{"formula": "bare (110) face of RuAl", "case": "surface Ru atom (bonded to 6 Al and 4 Ru, and to Cl of the adsorbate; 0.2 Å above the adsorbate-free surface's top heavy atom; one of 4 alike) beside intact adsorbed MoCl5, 1.00 nm⁻² coverage", "xc": "PBEsol ΔSCF on r2SCAN+rVV10 geometries", "remark": "its lab check passed, but had no case like this; its calibration, in a metal, may not carry over; at best metastable, as a reacted form is lower", "Fermi-referenced Ru 3d5/2 XPS binding energy calibrated to a single measured peak [eV]": 278.99}
{"formula": "adsorbate-free Ru (0001) facet", "case": "surface Ru atom (bonded to 9 Ru, and to S of the adsorbate; 0.2 Å above the adsorbate-free surface's top heavy atom) beside reacted SF6 (split into F3S (on Ru) and 3 × F (on Ru)), 0.99 nm⁻² coverage", "xc": "PBEsol ΔSCF on r2SCAN+rVV10 geometries", "remark": "its lab check passed, but had no case like this; other products may be lower", "Fermi-referenced Ru 3d5/2 XPS binding energy calibrated to a single measured peak [eV]": 279.98, "Ru 3d5/2 core-level shift with respect to the substrate line [eV]": -0.01}